DFT results

We ran PET-OMat-S (machine-learned potential) on Co$_{2}$Ag$_{2}$CuRh in C2/m (remark: without LO-TO splitting) and found that its ω$_{max}$(Γ) is 247 cm^-1.

When ZnHgSSe in P3m1 ((10-10) in-plane biaxial strain of -4.5%) is calculated with vdW-DF-C09 (remark: without LO-TO splitting), the ω$_{max}$(Γ) is 330 cm^-1.